Calculated properties

formula  system  theory  remark  thermodynamic transition level (+1/-1) with respect to the valence band maximum of orthorhombic HfO₂ [eV]
oxygen vacancy with an added chlorine atom near the interface of orthorhombic HfO₂(100) deposited on amorphous SiO₂  0.3 Å into the orthorhombic HfO2 from interface 1  DFT-r2SCAN  one site in one model; includes a wider rearrangement of the stack; the same calculation in HSE06 missed its lab check  3.53